First-principles data

Task: estimate the r2SCAN+rVV10 result for hexagonal Rb3Bi (P63/mmc) (remark: may be too low, without LO-TO splitting).
Answer: maximum phonon wavenumber 92 cm^-1

Task: estimate the r2SCAN+U result for Ta3W(PO4)6 (R3).
Answer: maximum phonon wavenumber 1282 cm^-1, centroid of the phonon DOS 503 cm^-1, θD (from mean phonon frequency) 966 K, largest frequency gap in the phonon band structure 269 cm^-1, E_ZPE 93.6 meV per atom and specific isochoric heat capacity cv at T = 298 K 0.420 J g⁻¹ K⁻¹

Q: What does r2SCAN+rVV10 give for Ag3Cr(NH3)6(CN)6·2H2O (No. 2)?
A: The maximum phonon wavenumber is 3766 cm^-1, the maximum longitudinal phonon frequency at the Gamma point is 3766 cm^-1, the centroid of the phonon DOS is 1072 cm^-1, the θD (from mean phonon frequency) is 2057 K, the largest frequency gap in the phonon band structure is 1122 cm^-1 and the E_ZPE is 199.4 meV per atom.

Task: estimate the r²SCAN result for H-type La2Si2O7 (No. 2).
Answer: maximum phonon wavenumber 1054 cm^-1, maximum longitudinal phonon frequency at the Gamma point 1054 cm^-1, centroid of the phonon DOS 430 cm^-1, θD (from mean phonon frequency) 824 K, largest frequency gap in the phonon band structure 131 cm^-1 and E_ZPE 79.9 meV per atom

Q: What does r2SCAN+U give for K4CoO4 (No. 137)?
A: The maximum phonon wavenumber is 658 cm^-1, the centroid of the phonon DOS is 241 cm^-1, the θD (from mean phonon frequency) is 462 K, the largest frequency gap in the phonon band structure is 235 cm^-1, the E_ZPE is 44.8 meV per atom and the specific isochoric heat capacity cv at T = 298 K is 0.698 J g⁻¹ K⁻¹.

Q: What does r²SCAN give for Zn2NF (No. 33)?
A: The maximum phonon wavenumber is 809 cm^-1, the maximum longitudinal phonon frequency at the Gamma point is 809 cm^-1, the centroid of the phonon DOS is 291 cm^-1, the θD (from mean phonon frequency) is 559 K, the largest frequency gap in the phonon band structure is 171 cm^-1 and the E_ZPE is 54.2 meV per atom.

Q: What does r²SCAN give for FePt2O6 (No. 162) (remark: may be too low, without LO-TO splitting)?
A: The maximum phonon wavenumber is 654 cm^-1.

Task: estimate the r2SCAN+U result for Sr2LaMoO6 (P21/c).
Answer: maximum phonon wavenumber 743 cm^-1, centroid of the phonon DOS 280 cm^-1, θD (from mean phonon frequency) 537 K, largest frequency gap in the phonon band structure 108 cm^-1, E_ZPE 52.1 meV per atom and specific isochoric heat capacity cv at T = 298 K 0.412 J g⁻¹ K⁻¹

Task: estimate the r²SCAN result for La3BeVS7 (No. 173) (remark: may be too low, without LO-TO splitting).
Answer: maximum phonon wavenumber 543 cm^-1

Task: estimate the r²SCAN result for VRhAs (No. 62) (remark: may be too low, without LO-TO splitting).
Answer: maximum phonon wavenumber 301 cm^-1

Task: estimate the r2SCAN+rVV10 result for zinc-blende InP (F-43m).
Answer: maximum phonon wavenumber 346 cm^-1, maximum longitudinal phonon frequency at the Gamma point 342 cm^-1, centroid of the phonon DOS 208 cm^-1, θD (from mean phonon frequency) 398 K, largest frequency gap in the phonon band structure 121 cm^-1 and E_ZPE 38.6 meV per atom
Experiment gives it a zone-centre LO phonon of 10.35 THz, or 345.2 cm⁻¹ and a Debye temperature of 321 K.

Task: estimate the r²SCAN result for K4Al3Si3O12Cl sodalite.
Answer: maximum phonon wavenumber 1114 cm^-1, centroid of the phonon DOS 433 cm^-1, θD (from mean phonon frequency) 830 K, largest frequency gap in the phonon band structure 248 cm^-1, E_ZPE 80.5 meV per atom and specific isochoric heat capacity cv at T = 298 K 0.731 J g⁻¹ K⁻¹